{"formula": "BiNbSe2", "sg": "R-3m", "xc": "r2SCAN", "states at Fermi level with spin-orbit coupling [per eV per atom]": 0.63}
{"formula": "ZrPt₉Zn₂", "sg": "#123", "xc": "r2SCAN", "quadrupole coupling size (Zn) [MHz]": 0.729, "highest NQR line (Zn) [MHz]": 0.219}
{"formula": "Sr₃Au₉Sn₂", "sg": "#71", "xc": "r2SCAN", "volume [Å³/atom]": 23}
{"formula": "TiVN", "sg": "P4/nmm", "xc": "HSE06", "computed band gap [eV]": 0.0}
{"formula": "ordered CaZn₂In₀.₅Ga₁.₅", "sg": "#115", "xc": "r2SCAN", "states at the Fermi level per eV per atom of its element (Ca 3d)": 0.34, "states at the Fermi level per eV per atom of its element (Zn 3d)": 0.013, "states at the Fermi level per eV per atom of its element (In 5s)": 0.059, "states at the Fermi level per eV per atom of its element (In 5p)": 0.35, "states at the Fermi level per eV per atom of its element (Ga 4s)": 0.039, "states at the Fermi level per eV per atom of its element (Ga 4p)": 0.52}
{"formula": "low-temperature tetragonal (LTT) Nd₂NiO₄", "xc": "r2SCAN+U", "mean Bader basin volume (Nd) [Å³]": 16.4, "mean Bader basin volume (Ni) [Å³]": 8.0, "mean Bader basin volume (O) [Å³]": 12.8}
{"formula": "CaLa₂H₈", "sg": "#71", "xc": "r2SCAN shifted to the HSE06 gap", "refractive index at 589 nm (along a)": 2.73, "refractive index at 589 nm (along b)": 2.56, "refractive index at 589 nm (along c)": 2.55}
{"formula": "AgNiF3", "sg": "Pnma", "xc": "r2SCAN+U", "shear modulus [GPa]": 26.0, "Young's modulus [GPa]": 72.0, "Poisson ratio": 0.38, "density [g/cm³]": 6.11, "hydrostatic bulk modulus [GPa]": 103, "universal anisotropy index": 0.19}
{"formula": "Na₂CuNbS₄", "sg": "#111", "xc": "r2SCAN+rVV10", "quadrupole coupling size (Cu) [MHz]": 6.93, "highest NQR line (Cu) [MHz]": 3.46, "field gradient Vzz (Nb) [×10²¹ V/m²]": -5.65, "field gradient's asymmetry (Nb)": 0.00, "quadrupole coupling size (Nb) [MHz]": 43.7, "highest NQR line (Nb) [MHz]": 7.28}
{"formula": "Na₂HfSe₃", "sg": "#12", "xc": "r2SCAN", "field gradient Vzz (Hf) [×10²¹ V/m²]": -1.86, "field gradient's asymmetry (Hf)": 0.27, "quadrupole coupling size (Hf) [MHz]": 152, "highest NQR line (Hf) [MHz]": 32.3}
{"formula": "K2MnF6", "sg": "Fm-3m", "xc": "r2SCAN+U", "formation energy [eV/atom]": -2.9}
{"formula": "Ca₂Sc₃Sn₄", "sg": "#14", "xc": "r2SCAN", "mean Bader basin volume (Ca) [Å³]": 15.3, "mean Bader basin volume (Sc) [Å³]": 13.5, "mean Bader basin volume (Sn) [Å³]": 40.9}
{"formula": "K₃Pu₂O₇", "sg": "#139", "xc": "r2SCAN", "volume [Å³/atom]": 16}
{"formula": "Na₂MnSnS₄", "sg": "#5", "xc": "r2SCAN+rVV10 shifted to the HSE06 gap", "refractive index at long wavelengths": 2.21, "electronic permittivity": 4.90, "refractive index at 589 nm": 2.35, "birefringence at long wavelengths": 0.154, "birefringence at 589 nm": 0.153, "onset of direct absorption at 1 per μm [eV]": 2.55}
{"formula": "BaIr₂Si₂", "sg": "#14", "xc": "r2SCAN", "resistivity times mean free path along worst axis [×10⁻¹⁶ Ω m²]": 72.5}
{"formula": "CuCd₂V₂O₈", "sg": "#2", "xc": "r2SCAN+U", "computed least direct gap [eV]": 2.20}